Calculated properties

Au6Cu (P4/mmm) | r²SCAN | resistivity from phonons at 300 K (in the basal plane) 6.275 μΩ cm | resistivity from phonons at 300 K (along c) 6.258 μΩ cm | electron-phonon coupling constant λ 0.191 | electrons' mean free path at 300 K 26.21 nm
ScTiAl6 (#187) | PBEsol | resistivity from phonons at 300 K (in the basal plane) 23.31 μΩ cm | resistivity from phonons at 300 K (along c) 29.05 μΩ cm | electron-phonon coupling constant λ 0.295 | electrons' mean free path at 300 K 7.567 nm
Zr2HfC2N (#164) | r²SCAN | resistivity from phonons at 300 K (in the basal plane) 10.20 μΩ cm | resistivity from phonons at 300 K (along c) 15.91 μΩ cm | electron-phonon coupling constant λ 0.309 | electrons' mean free path at 300 K 14.43 nm
Ti2HfZn (#139), fixed Ti2NbZn cell | r²SCAN | resistivity from phonons at 300 K (in the basal plane) 46.95 μΩ cm | resistivity from phonons at 300 K (along c) 50.44 μΩ cm | electron-phonon coupling constant λ 0.280 | electrons' mean free path at 300 K 4.970 nm
V2Ru (P-3m1) | r²SCAN | resistivity from phonons at 300 K (in the basal plane) 13.76 μΩ cm | resistivity from phonons at 300 K (along c) 11.46 μΩ cm | electron-phonon coupling constant λ 0.291 | electrons' mean free path at 300 K 11.34 nm
Nb4SnC2P (#187), fixed Nb4GaC2P cell | PBEsol | resistivity from phonons at 300 K (in the basal plane) 14.34 μΩ cm | resistivity from phonons at 300 K (along c) 42.28 μΩ cm | electron-phonon coupling constant λ 0.401 | electrons' mean free path at 300 K 7.252 nm
TaNbPdNi (#99) | r²SCAN | resistivity from phonons at 300 K (in the basal plane) 17.63 μΩ cm | resistivity from phonons at 300 K (along c) 24.26 μΩ cm | electron-phonon coupling constant λ 0.374 | electrons' mean free path at 300 K 7.787 nm
Nb2GaC (#166) | PBEsol | resistivity from phonons at 300 K (in the basal plane) 24.02 μΩ cm | resistivity from phonons at 300 K (along c) 25.72 μΩ cm | electron-phonon coupling constant λ 0.586 | electrons' mean free path at 300 K 5.478 nm
MoRu3 (#194) | PBEsol | resistivity from phonons at 300 K (in the basal plane) 25.44 μΩ cm | resistivity from phonons at 300 K (along c) 12.52 μΩ cm | electron-phonon coupling constant λ 0.650 | electrons' mean free path at 300 K 4.238 nm
AuIn (P63/mmc) | PBEsol | resistivity from phonons at 300 K (in the basal plane) 9.846 μΩ cm | resistivity from phonons at 300 K (along c) 14.37 μΩ cm | electron-phonon coupling constant λ 0.626 | electrons' mean free path at 300 K 9.485 nm
Si2CGe (#186), (0001) biaxial strain, ε = -2.25% | PBEsol | resistivity from phonons at 300 K (in the basal plane) 34.63 μΩ cm | resistivity from phonons at 300 K (along c) 42.53 μΩ cm | electron-phonon coupling constant λ 0.749 | electrons' mean free path at 300 K 4.143 nm
Pd3Cu (#139) | r²SCAN | resistivity from phonons at 300 K (in the basal plane) 12.73 μΩ cm | resistivity from phonons at 300 K (along c) 25.25 μΩ cm | electron-phonon coupling constant λ 0.407 | electrons' mean free path at 300 K 10.40 nm